Computed values

r²SCAN+U predicts that LiVO(PO₄) (lithium vanadyl phosphate) (space group #62) (at 600 K) has an a-axis lattice thermal conductivity of a single 100 nm grain of 1.8 W/(m K), a single-grain lattice thermal conductivity κl (b axis, 100 nm grain) of 2.7 W/(m K) and a c-axis lattice thermal conductivity of a single 100 nm grain of 2.0 W/(m K).
r²SCAN predicts that La2P3N7 (space group C2/c) has a F_vib including zero-point energy at 50 K of 96 meV atom⁻¹, a F_vib including zero-point energy at 100 K of 95 meV atom⁻¹, a F_vib including zero-point energy at 200 K of 89 meV atom⁻¹, a F_vib including zero-point energy at 298 K of 77 meV atom⁻¹, a F_vib including zero-point energy at 600 K of 11 meV atom⁻¹ and a F_vib including zero-point energy at 1000 K of -127 meV atom⁻¹.